{"compound": "cassiterite (stannic oxide)", "system": "molybdenum-for-tin substitution (Mo(Sn)), charge 0, spin 1, about C2h symmetry, nucleus: Sn with 6 O at 2.06 to 2.08 Å, 3.2 Å from the atom with the most spin, mean of 2 alike", "method": "DFT-HSE06", "remark": "the isotropic part lacks core polarization", "isotropic ¹¹⁹Sn hyperfine coupling a [MHz]": -380, "axial ¹¹⁹Sn hyperfine coupling b (A∥ = a + 2b) [MHz]": -4.91}